crystal & system & functional & remark & result \\
\hline
alpha-Al$_{2}$O$_{3}$ & palladium at the aluminum position (PdAl), charge -3, atom: Al with 6 O at 1.85 to 1.97 Å, 3.3 Å from the defect & r2SCAN ΔSCF & such values missed their lab check, which had only other elements & Al 2p core-level shift (CLS) referenced to the ideal bulk crystal -1.62 eV; initial-state term of ΔE$_{B}$(Al 2p) (defective minus perfect crystal) -1.63 eV; final-state contribution to the Al 2p core-level shift relative to the perfect crystal 0.01 eV \\
AlN & oxygen-carbon pair (ON–CN), charge 0, atom: Al with 1 C at 1.88 Å, 2 N at 1.88 Å and 1 O at 2.03 Å, 1.9 Å from the defect & HSE06 ΔSCF on r2SCAN geometries & such values missed their lab check, which had only other elements & Al 2p core-level shift (CLS) referenced to the ideal bulk crystal -0.07 eV \\